| Formula | Symmetry | System | Method | Remark | Result |
|---|---|---|---|---|---|
| rock-salt HfN | Fm-3m | - | DFT-PBE | - | N(E) within ~0.4 eV of E_F 0.282 states/eV per atom |
| YLaGe4 | P6/mmm | 1:1 superlattice | PET-OMat-S (machine-learned potential) | - | atomic volume 23.0 Å^3/atom |
| Ga2In2Sb3As | Pm | 2:2 superlattice | DFT (LDA) | - | heat of formation -0.11 eV/atom |
| Sn2Cu2AuAg | I4mm | 1:1 superlattice | DFT-r2SCAN | - | ρ 10.16 g cm⁻³; average nearest-neighbour interatomic distance 2.697 Å; lattice parameter along the a axis 4.161 Å; c lattice constant 12.64 Å; mean bond length at the Ag site for 9-fold coordination 2.799 Å; mean bond length at the Au site for 9-fold coordination 2.805 Å |
| InSe | - | sheet, two layers, turned 180°, Se over a hollow | rev-vdW-DF2 | - | bilayer binding energy 0.270 J/m² |
| TaYSiGe | Pmc21 | 1:1 superlattice | DFT-PBE | doubtful: it includes the strain energy of another functional's geometry | heat of formation -0.46 eV/atom |
| SbNbC2 | - | sheet, two layers, parallel, Sb over Nb | PBE+D3(BJ) | - | lattice parameter along the a axis 3.411 Å; average nearest-neighbour interatomic distance 2.099 Å; out-of-plane distance between the outermost atoms 9.838 Å; centre-to-centre interlayer spacing 6.200 Å |
| Sn2PdNiCu2Ag2 | Pm | 1:1 superlattice | DFT-PBEsol | - | atomic volume 15.3 Å^3/atom |
| WSSe | - | sheet, two layers, turned 180°, S over a hollow | vdW-DF-cx | doubtful | E_vac − E_CBM 3.40 eV |
| BiNaTeSe | P3m1 | 2:2 superlattice | DFT-PBE | - | heat of formation -0.49 eV/atom |
| LaYO3 | P3m1 | 1 + 1 superlattice | DFT-PBEsol | - | direction-averaged optical dielectric constant 4.717; direction-averaged n(0) 2.172; Δn (n_e − n_o) -0.039 |
| ordered Zn0.5Cd0.5O | Cm | - | DFT-PBE | - | lattice parameter along the a axis 12.59 Å; length of lattice vector b 3.452 Å; c lattice constant 6.066 Å; ρ 5.977 g cm⁻³; average nearest-neighbour interatomic distance 2.057 Å; interaxial angle β in the conventional cell 117.8 ° |
| BiInCuPd | P3m1 | - | DFT-PBEsol | - | atomic volume 20.1 Å^3/atom |
| InTe | - | nanosheet, untwisted bilayer, Te facing a hollow of the other layer | PET-OMat-S+D3(BJ) (machine-learned potential) | - | bilayer binding energy 0.307 J/m² |
| MoSe2 | - | nanosheet | HSE06@PBE | - | E_vac − E_VBM 5.44 eV |
| SnPbSTe | R3m | - | DFT-PBEsol | - | lattice parameter along the a axis 4.311 Å; c lattice constant 21.03 Å; ρ 7.148 g cm⁻³; average nearest-neighbour interatomic distance 2.975 Å; mean bond length at the Te site for 6-fold coordination 3.158 Å |